Computed values

When InRhRb2H6 [No. 225] is calculated with r²SCANh, the E_form is -0.26 eV per atom.
When LiPbF3 [P63] is calculated with DFT-r2SCAN, the E_form is -2.77 eV per atom.